Computed values

AuHf$_4$C$_2$As (space group P$\bar{6}$m2) was studied in r2SCAN, where its Drude plasma frequency equals 3.53 eV, its √⟨v_F²⟩ equals 4.30 ×10⁵ m/s, its resistivity–mean free path product (ρλ) equals 18.4 ×10⁻¹⁶ Ω m², its ω$_p$,min equals 1.21 eV, its ω$_p$,max equals 4.24 eV and its product of resistivity and electron mean free path along the most favourable axis equals 12.9 ×10⁻¹⁶ Ω m². Within r2SCAN+rVV10, NpK$_3$Cl$_6$ (space group R$\bar{3}$) is found to have a local magnetic moment on Np of 3.69 μ_B. Within r2SCAN+rVV10, SnBaK2Sb2 (space group #26) is found to have an energy above the convex hull of 24 meV atom⁻¹, an E$_{coh}$ of 2.92 eV per atom, a volumetric mass density of 4.27 g/cm³ and a heat of formation with spin-orbit effects included of -0.731 eV per atom. Within r2SCAN+rVV10, CaLaSeS (space group R3m) is found to have a S quadrupolar coupling constant C$_Q$ (absolute value) of 0.562 MHz and a highest NQR transition frequency for S of 0.281 MHz. Cu2OF2 (space group Fddd) was studied in r2SCAN+U, where its maximum sphere-projected spin moment equals 0.72 μ_B and its energy change from the most favourable altermagnetic order to the most favourable competing order equals -1.9 meV per magnetic atom. Within GW (G₀W₀@r2SCAN), Sr4Hf3O10 (space group I4/mmm) is found to have a calculated smallest direct band-gap energy E$_g$,dir of 6.29 eV, a QP weight at the VBM of 0.77, a QP weight at the CBM of 0.84, a bandgap calculated with spin–orbit coupling (SOC) of 5.96 eV and a calculated spin-orbit-corrected direct band-gap energy of 6.21 eV. Within r2SCAN, Zn$_6$W (space group Fm$\bar{3}$m) is found to have a minimum tungsten–zinc bond distance d$_{min}$ of 2.69 Å. Within r2SCAN, Sn$_6$Ir$_4$Ba (space group I$\bar{4}$2m) is found to have a shear modulus μ of 51.2 GPa, a Young's modulus of elasticity of 135 GPa, a lateral contraction ratio ν of 0.32, a volumetric mass density of 11 g/cm³, an incompressibility K of 123 GPa and an A^U of 3.2. Within r2SCAN+SOC, Ca$_2$Si$_5$N$_8$ (space group P2$_1$) is found to have a valence-band spin splitting of 2 meV and a CB spin splitting of 0.00 meV. Within r2SCAN+rVV10, CaLaAgTeSe2 (space group Cmcm) is found to have a m$_h$* along a of 0.26 m0, a hole mass parallel to the c-axis of 1.6 m0 and a hole effective mass along the b axis of 6.6 m0. Within r2SCAN+U, YbVO3 (space group P-1) is found to have a Drude plasma frequency of 0.39 eV, a √⟨v_F²⟩ of 0.29 ×10⁵ m/s, a resistivity–mean free path product (ρλ) of 111 ×10⁻¹⁶ Ω m², an ω$_p$,min of 0.26 eV, an ω$_p$,max of 0.48 eV and a product of resistivity and electron mean free path along the most favourable axis of 77.7 ×10⁻¹⁶ Ω m². CaZn$_2$O$_{10}$P$_2$ (space group Pbcn) was studied in r2SCAN, where its electric field gradient V$_{zz}$ at Ca equals 3.08 ×10²¹ V/m², its Ca quadrupolar asymmetry parameter η$_Q$ equals 0.74, its Ca quadrupolar coupling constant C$_Q$ (absolute value) equals 3.04 MHz, its highest NQR transition frequency for Ca equals 0.613 MHz, its electric field gradient V$_{zz}$ at Zn equals -3.37 ×10²¹ V/m² and its Zn quadrupolar asymmetry parameter η$_Q$ equals 0.67. Within r2SCAN, Mg$_3$SrGeN$_4$ (space group Cm) is found to have an electric field gradient V$_{zz}$ at Sr of -6.17 ×10²¹ V/m², a Sr quadrupolar asymmetry parameter η$_Q$ of 0.92, a Sr quadrupolar coupling constant C$_Q$ (absolute value) of 45.5 MHz, a highest NQR transition frequency for Sr of 7.03 MHz, an electric field gradient V$_{zz}$ at Ge of -9.13 ×10²¹ V/m² and a Ge quadrupolar asymmetry parameter η$_Q$ of 0.10. Within r2SCAN, Mg$_7$Si$_2$O$_{14}$H$_6$ (space group P6$_3$) is found to have a mean Bader basin volume V$_{Bader}$ of Mg of 4.7 Å3, a mean Bader basin volume V$_{Bader}$ of H of 1.8 Å3, a mean Bader basin volume V$_{Bader}$ of Si of 2.9 Å3 and a mean Bader basin volume V$_{Bader}$ of O of 14.7 Å3. AuPbTl$_2$Br$_6$ (space group P$\bar{1}$) was studied in r2SCAN+rVV10 shifted to the HSE06 gap, where its refractive index at 589 nm in a direction 34° from the b axis equals 1.20, its index of refraction at 589 nm for light polarized 65° from the c-axis equals 2.25 and its index of refraction at 589 nm for light polarized 27° from the c-axis equals 2.49. Within r2SCAN+rVV10, RbZrS2F (space group P21/m) is found to have an electron band mass of 0.97 m0. Sr2ZnRhO6 (space group I4/m) was studied in r2SCAN, where its ab-plane hole mass equals 2.4 m0 and its hole mass parallel to the c-axis equals 2.8 m0. ZnNiMg$_2$ (space group Imm2) was studied in r2SCAN, where its position of the reflectivity dip equals 670 nm and its reflectance at the dip equals 52 %. InZn$_{16}$Sc$_2$ (space group R3m) was studied in r2SCAN, where its absorption cross section per unit volume of a small sphere in water from 400 to 700 nm equals 7.8 μm²/μm³ and its absorption cross section per unit volume of a small sphere in water from 700 to 1350 nm equals 3.9 μm²/μm³. Within r2SCAN, In$_2$Zn$_2$Ba (space group I4/mmm) is found to have a partial DOS of Ba 5d states at E$_F$ per eV and Ba atom of 0.57, a partial DOS of Zn 3d states at E$_F$ per eV and Zn atom of 0.009, a partial DOS of In 5s states at E$_F$ per eV and In atom of 0.044 and a partial DOS of In 5p states at E$_F$ per eV and In atom of 0.52. Within HSE06, Ge2BrF4 (space group C2) is found to have a calculated bandgap of 4.5 eV. Within r2SCAN, Mn$_2$ScSiC (space group Cmcm) is found to have a local magnetic moment on Sc of -0.06 μ_B, a local magnetic moment on Mn of 1.57 μ_B, a local magnetic moment on Si of -0.09 μ_B and a local magnetic moment on C of -0.17 μ_B. Sn$_4$CuPt$_3$Y$_2$ (space group P$\bar{4}$m2) was studied in r2SCAN, where its 5s orbital population per Sn atom (occupied states) equals 1.4, its band center ε_5s − E$_F$ of occupied Sn states equals -8.20 eV, its 5p orbital population per Sn atom (occupied states) equals 2.9 and its band center ε_5p − E$_F$ of occupied Sn states equals -3.59 eV. Au$_5$Pd$_4$Hf (space group P$\bar{1}$) was studied in r2SCAN, where its 5d orbital population per Hf atom (occupied states) equals 2.7, its band center ε_5d − E$_F$ of occupied Hf states equals -3.65 eV, its 4d orbital population per Pd atom (occupied states) equals 9.4, its band center ε_4d − E$_F$ of occupied Pd states equals -2.72 eV, its 5d orbital population per Au atom (occupied states) equals 9.7 and its band center ε_5d − E$_F$ of occupied Au states equals -4.57 eV. Within r2SCAN, Pb$_3$Ba$_5$Cl (space group C2/m) is found to have a 5p orbital population per Ba atom (occupied states) of 6.0, a band center ε_5p − E$_F$ of occupied Ba states of -14.32 eV, a 6s orbital population per Pb atom (occupied states) of 1.8, a band center ε_6s − E$_F$ of occupied Pb states of -7.92 eV, a 6p orbital population per Pb atom (occupied states) of 4.0 and a band center ε_6p − E$_F$ of occupied Pb states of -1.05 eV. PtKF$_6$ (space group R$\bar{3}$m) was studied in HSE06, where its calculated smallest direct band-gap energy E$_g$,dir equals 1.35 eV. Within r2SCAN, Mn$_2$Sc$_2$Ge$_2$C (space group C2/m) is found to have an elastic stiffness constant C$_{11}$ of 180 GPa, an elastic stiffness constant C$_{12}$ of 63.1 GPa, an elastic stiffness constant C$_{13}$ of 47.4 GPa, an elastic stiffness constant C$_{22}$ of 165 GPa, an elastic stiffness constant C$_{23}$ of 93.3 GPa and an elastic stiffness constant C$_{33}$ of 179 GPa. Within r2SCAN, TaZr$_2$TlO$_8$ (space group Cmmm) is found to have an electron effective mass along a of 0.32 m0, an electron effective mass along the c axis of 0.34 m0 and an electron effective mass m$_e$* along the b direction of 1.8 m0. Within HSE06, KVO$_6$S (space group P2$_1$2$_1$2$_1$) is found to have a calculated smallest direct band-gap energy E$_g$,dir of 3.27 eV and a bandgap calculated with spin–orbit coupling (SOC) of 3.27 eV. Within HSE06, ZnRb$_2$Cs$_2$P$_2$ (space group R$\bar{3}$m) is found to have a calculated smallest direct band-gap energy E$_g$,dir of 1.71 eV and a bandgap calculated with spin–orbit coupling (SOC) of 1.46 eV. Within HSE06, MoK$_2$Cl$_2$F$_4$ (space group C2/m) is found to have a calculated bandgap of 2.5 eV. Within r2SCAN, ZnKRbF$_4$ (space group I4mm) is found to have an electron effective mass in the ab plane of 0.51 m0 and an electron effective mass along the c axis of 0.53 m0.